Formula, Space group, Theory, Result
cubic Sc6Co8Ir8Si7(100), Fm-3m, r2SCAN, surface energy 2.20 J/m²
orthorhombic La4NiZr2N7, Immm, r2SCAN, net magnetic moment 0.07 μB per atom